{"compound": "MnCoCuGe2", "space_group": "Pmma", "system": "(001) surface", "method": "PBEsol", "surface energy σ [J/m^2]": 1.75}
{"compound": "ZnBe3Te4", "space_group": "P-43m", "system": "(310) surface", "method": "r2SCAN", "remark": "perhaps lowered by a distortion", "surface energy σ [J/m^2]": 0.60}